Calculated properties

gas-phase reaction Ge(nPr)4 → Ge(nPr)3 + nPr by ωB97M(2)//PBE0-D3(BJ) → bond dissociation enthalpy at 298 K 331.9 kJ/mol
HCO adsorbed on Ru(10-15) precovered with 0.6 cymene per nm², 1.69 nm² cell, cymene: p-cymene by rev-vdW-DF2 (remark: the search may have missed a lower arrangement of the layer) → shortest bond from adsorbate C to surface Ru 2.08 Å, shortest bond from adsorbate H to surface Ru 1.88 Å, shortest bond from adsorbate O to surface Ru 2.17 Å, C-H bond length within the adsorbate 1.21 Å, C-O bond length within the adsorbate 1.37 Å
polar orthorhombic (Pca21) ZrO$_{2}$ with Dy on 18.8% of the cation sites and compensating vacancies on 4.69% of the O sites, cell and ions relaxed to zero stress, single Zr$_{26}$Dy$_{6}$O$_{61}$ SQS cell, single-domain state, 1 along the long axis, 3 along P measured from the fluorite phase by GGA-PBEsol (remark: not checked against measurements; the polar phase is strongly distorted; a more distorted form of the stress-free polar phase is lower) → piezoelectric constant d33 -0.8 pm/V, piezoelectric constant d31 4.2 pm/V, piezoelectric constant d32 -1.5 pm/V, piezoelectric constant d15 5.2 pm/V, piezoelectric constant d24 14.8 pm/V, piezoelectric constant d33,f of a clamped film (along c) -0.30 pm/V
the reaction SiClN(CH3)2* → SiN(CH3)2* + Cl* on Ni/Si-terminated NiSi(111) by RPBE//rev-vdW-DF2 (remark: the surface itself rearranges) → activation barrier from the adsorbed reactant 0.68 eV
surface-bound O atom on the Si-terminated NbSi$_{2}$(10-12) slab, oxygen overlayer of 4.9 atoms/nm² (5 per cell), most loosely bound atom at its most stable binding site, others left adsorbed by rev-vdW-DF2 → vibrational frequency of O in the fixed host (lowest of three modes) 250 cm⁻¹, vibrational frequency of O in the fixed host (middle of three modes) 498 cm⁻¹, vibrational frequency of O in the fixed host (highest of three modes) 719 cm⁻¹
amorphous InGaZnO4, Zn atom (with a share of the trapped electrons; neighbours O at 1.98, 1.99 and 2.17 Å; nearest metal In at 2.57 Å; 1.68 Å from the defect) at an O vacancy (charge 0; the missing O was bonded to 3 In and 1 Zn; nearest metals In at 1.7 Å, Zn at 1.7 Å, In at 2.3 Å, In at 2.6 Å and Ga at 3.6 Å) by r²SCAN (remark: such values missed their lab check; a learned potential made the glass) → quadrupole coupling C_Q of ⁶⁷Zn 23.2 MHz, field-gradient asymmetry η 0.15
methylated amorphous SiO2 (a model of SiOCH), with 2.8 Si-CH3 and 1.4 OH per nm², carrying the product of O-H* + Ru(cymene)(chd) → O-Ru(cymene)(chd·H)*, H2 adsorbed, 1.45 nm² cell by transition-state theory on rev-vdW-DF2//r2SCAN+rVV10 (remark: not checked against measurements; one patch of a glass that a learned potential made; the slab may have a lower form) → log10 of the rate constant of molecular desorption in s⁻¹ (250 °C) 13.0, log10 of the rate constant of molecular desorption in s⁻¹ (350 °C) 13.0, log10 of the rate constant of molecular desorption in s⁻¹ (450 °C) 12.9
step in which adsorbed CH$_{3}$C and adsorbed O react to give adsorbed CH$_{2}$C and adsorbed OH on Ir(211) by optB88-vdW//rev-vdW-DF2 (remark: the same calculation in rev-vdW-DF2 missed its lab check) → activation barrier from the separately adsorbed reactants 1.38 eV
gaseous CH3CH(CH3)NCCH2, partial pressure 10 Pa in 100 Pa of N$_{2}$ by unimolecular rate theory on CCSD(T)//PBE0-D3(BJ) (remark: the same calculation in ωB97M-V missed its lab check on main-group rates; faster routes may be missing) → log10 of an upper bound on the total one-step unimolecular decomposition rate in s⁻¹ (100 °C) -11.2, log10 of an upper bound on the total one-step unimolecular decomposition rate in s⁻¹ (200 °C) -4.7, log10 of an upper bound on the total one-step unimolecular decomposition rate in s⁻¹ (300 °C) -0.7, log10 of an upper bound on the total one-step unimolecular decomposition rate in s⁻¹ (400 °C) 1.7, temperature at which an upper bound on the total one-step unimolecular decomposition rate reaches 0.01 s⁻¹ 265 °C
O atom loss from gas-phase MoO$_{2}$H$_{2}$⁻ to give Mo(O)H$_{2}$⁻ by ωB97M-V//ωB97X-D3(BJ) (remark: not checked against measurements; unsure, as CCSD(T) disagrees; a ground state's spin is unsure) → dissociation energy at 0 K 7.33 eV
gas-phase reaction RhBr2 → RhBr + Br by a collision-limit estimate on ωB97M(2)//PBE0-D3(BJ) (remark: not checked against measurements; spin-orbit coupling is treated only roughly) → log10 of an upper bound on the high-pressure rate constant in s⁻¹ (200 °C) -11.7, log10 of an upper bound on the high-pressure rate constant in s⁻¹ (300 °C) -6.8, log10 of an upper bound on the high-pressure rate constant in s⁻¹ (400 °C) -3.3
clean p(2×2) Si(100) with tilted (buckled) surface dimers and adsorbed BH$_{3}$, molecularly adsorbed at 0.85 per nm² by rev-vdW-DF2//r2SCAN+rVV10 (remark: the same calculation in r2SCAN+rVV10 missed its lab check; partly dissociated, with a bond stretched by over 18%) → adsorption energy (against half a free B2H6 molecule) -0.93 eV
gas-phase dissociation TaCl3(OtBu)⁺ → TaCl2(OtBu) + Cl⁺ by ωB97M-V//ωB97X-D3(BJ) (remark: not checked against measurements; spin-contaminated) → dissociation energy at 0 K 10.96 eV
In(OH)$_{2}$(H$_{2}$O)-OIn(OH)$_{2}$(H$_{2}$O) + HF$_{2}$⁻ + NH$_{4}$⁺ reaction (aqueous, In-O cleavage, In$_{2}$O$_{3}$ cluster model), 3 additional explicit water molecules, 1 M pre-associated etchant, alternative to the lowest pathway found, incoming group binds to the metal first by PBE0-D3(BJ)/SMD//B3LYP-D4 (remark: this method missed its lab check; the metal has fewer neighbors than in many solids, so may react far more easily than its film; the metal may hold too few waters; ωB97M-V's barriers on metals are below measured ones; forms with a further bridge, which can be much lower, were left out) → Gibbs energy barrier at 25 °C (largest rise from the reactants or any minimum reached first) 40.4 kJ/mol
gaseous AgF2⁺, triplet, cation of: silver difluoride by ωB97X-D3(BJ) (remark: a ground state's spin is unsure) → harmonic wavenumber (mode 1 of 4 in ascending order) 66 cm-1, harmonic wavenumber (mode 2 of 4 in ascending order) 76 cm-1, harmonic wavenumber (mode 3 of 4 in ascending order) 154 cm-1, harmonic wavenumber (mode 4 of 4 in ascending order) 433 cm-1
polar orthorhombic (Pca21) HfO2, (001) film at +2% biaxial strain, single domain, axis 1 the long one and 3 along the polarization as counted from fluorite by r²SCAN (remark: not checked against measurements) → piezoelectric constant e33 -2.03 C/m², piezoelectric constant e31 -3.40 C/m², piezoelectric constant e32 -1.88 C/m², piezoelectric constant e15 -0.67 C/m², piezoelectric constant e24 0.40 C/m²